DFT results

With the study of a defect (r²SCAN, against HSE06's band edges), we obtain for a lithium interstitial (Li(i)) in alpha-Mg2C3 a defect's formation energy in mid-gap, under the growth that favours it of 0.36 eV and an interstitial's formation energy in mid-gap, from its element of 0.14 eV.
With the study of a defect (r²SCAN, against HSE06's band edges, with one trapped carrier's self-interaction removed), we obtain for copper substituting for zinc (Cu(Zn)) in MgZn2Se3 [Cc] a defect's formation energy in mid-gap, under the growth that favours it of 0.24 eV.